With DFT (PBEsol), we obtain for a 2D slab of molybdenum diselenide (MoSe2) (keeping the NbSe2 lattice) a mean NN distance of 2.548 Å, a z_max − z_min of the atomic positions of 3.222 Å and a mean bond length between the Mo site and its 6 nearest neighbours of 2.548 Å.